| Crystal | Case | Theory | Remark | Result |
|---|---|---|---|---|
| α-cristobalite SiO2(101) with 4.9 Si-CH3 per nm² | O atom (in C5H8O2; bonded to H and C; donating an H bond to O) of reacted acetylacetone (enol) (turned into C6H11O2 (with CH3 from the slab, on Si)), coverage 0.61 per nm² | r2SCAN ΔSCF on r2SCAN+rVV10 geometries | not checked against measurements; other products may be lower | core-level O 1s binding-energy shift (relative to O bonded to H and C in gaseous Hacac) -0.93 eV; initial-state part of the O 1s shift (relative to O bonded to H and C in gaseous Hacac) -0.35 eV; final-state (screening) part of the O 1s shift (relative to O bonded to H and C in gaseous Hacac) -0.58 eV |
| decomposition of surface-bound NH₃ to surface-bound NH₂ and H on Mo(110) with 1.7 coadsorbed C₆H₆ per nm² | lateral cell area: 1.75 nm² | rev-vdW-DF2 | not checked against measurements | ΔE_rxn (species adsorbed separately) -1.02 eV |